Compound	Symmetry	Case	Theory	Calculated band gap [eV]
In4AlN3Sb2	No. 8	-	HSE06	0.00
HgZnSeS	No. 9	-	HSE06	1.22
MgZn4Se5	No. 119	-4.5% (001) biaxial strain, out-of-plane dimension fixed	HISS	3.43
Ac2O3	P-3m1	-	HSE06	4.95